* non-crystalline Ga-Zn oxide of metal composition Ga:Zn = 2:1, Ga atom (neighbours O at 1.85 and 1.92 Å; H at 1.69 Å; nearest metal Zn at 3.21 Å; 1.69 Å from the defect) with the most spin in its sphere at an O vacancy holding one H (charge 0; as H on metal; the missing O was bonded to 2 Ga and 1 Zn; nearest metals Zn at 1.7 Å, Ga at 2.1 Å, Ga at 2.5 Å, Ga at 3.0 Å and Ga at 3.2 Å): DFT-r2SCAN (remark: not checked against measurements; a learned potential made the glass; it may ionize in a larger cell; this method's Ga and In couplings were 30 to 70% too small in two measured radicals; the isotropic part lacks core polarization; this form is never the stable one in HSE06) Fermi contact term of the ⁶⁹Ga nucleus 2898 MHz, ⁶⁹Ga principal hyperfine coupling (smallest in magnitude) 2828 MHz, ⁶⁹Ga HFC tensor principal value of intermediate magnitude 2835 MHz, ⁶⁹Ga hyperfine coupling Azz (largest-magnitude principal value) 3032 MHz
* non-crystalline Ga-Zn oxide of metal composition Ga:Zn = 5:1, Ga atom (neighbours O at 1.79, 1.87 and 1.94 Å; nearest metal Ga at 3.01 Å; 1.7 Å from the defect) at an O vacancy (charge +1; the missing O was bonded to 3 Ga; nearest metals Ga at 1.5 Å, Ga at 1.7 Å, Ga at 3.0 Å, Ga at 3.2 Å and Ga at 3.6 Å): LAK on r²SCAN geometries (remark: not checked against measurements; a learned potential made the glass; the isotropic part lacks core polarization; this form is never the stable one in HSE06) Fermi contact term of the ⁶⁹Ga nucleus 751 MHz, ⁶⁹Ga principal hyperfine coupling (smallest in magnitude) 699 MHz, ⁶⁹Ga HFC tensor principal value of intermediate magnitude 704 MHz, ⁶⁹Ga hyperfine coupling Azz (largest-magnitude principal value) 850 MHz